Cs2Mg2CuAgSe4 (C2/m) by HSE06 (remark: doubtful: the cell and its end members may not have kept one structure) -> energy of mixing from CsMgCuSe2 and CsMgAgSe2 in the Cmme structure -0.839 meV/atom